Computed values

Compound, Space group, Functional, Result
La3AgSnSe7, P6_3, "the study of doping limits (r2SCAN+rVV10, against HSE06's band edges)", n-type doping limit below the conduction-band bottom 0.635 eV
La2B4O9, P-1, "the study of doping limits (r2SCAN, against HSE06's band edges)", n-type doping limit below the conduction-band bottom 1.60 eV
Ba3AlSb3, Cmce, "the study of doping limits (r2SCAN, against HSE06's band edges)", n-type doping limit below the conduction-band bottom -0.16 eV; p-type doping limit above the valence-band top -0.04 eV
zincblende magnesium selenide, -, "the study of doping limits (r2SCAN, against HSE06's band edges)", n-type doping limit below the conduction-band bottom -0.75 eV; p-type doping limit above the valence-band top 0.32 eV; higher doping limit 0.32 eV
Sr4PdO6, R-3c, "the study of doping limits (r2SCAN, against HSE06's band edges)", n-type doping limit below the conduction-band bottom 0.76 eV; p-type doping limit above the valence-band top 0.50 eV; lower doping limit 0.50 eV
LiCuIn2Se4, I-4, "the study of doping limits (r2SCAN, against HSE06's band edges)", n-type doping limit below the conduction-band bottom 0.077 eV; p-type doping limit above the valence-band top 0.24 eV
Ga4SnSb2Se, I-42m, "the study of doping limits (r2SCAN+rVV10, against HSE06's band edges)", n-type doping limit below the conduction-band bottom 0.41 eV; p-type doping limit above the valence-band top 0.15 eV; higher doping limit 0.41 eV
zinc-blende beryllium selenide, -, "the study of doping limits (r2SCAN, against HSE06's band edges)", n-type doping limit below the conduction-band bottom 0.39 eV; p-type doping limit above the valence-band top -0.69 eV; higher doping limit 0.39 eV
Cu2HgSnSe2S2, C2, "the study of doping limits (r2SCAN+rVV10, against HSE06's band edges)", n-type doping limit below the conduction-band bottom 0.06 eV; p-type doping limit above the valence-band top -0.02 eV
PtGeSe, Pca2_1, "the study of doping limits (r2SCAN+rVV10, against HSE06's band edges)", n-type doping limit below the conduction-band bottom -0.88 eV; p-type doping limit above the valence-band top -0.47 eV
Y12Si5S28, P1, "the study of doping limits (r2SCAN+rVV10, against HSE06's band edges)", n-type doping limit below the conduction-band bottom 0.63 eV; p-type doping limit above the valence-band top 0.64 eV
LaSnSbO6, P312, "the study of doping limits (r2SCAN, against HSE06's band edges)", n-type doping limit below the conduction-band bottom 0.80 eV; p-type doping limit above the valence-band top 2.94 eV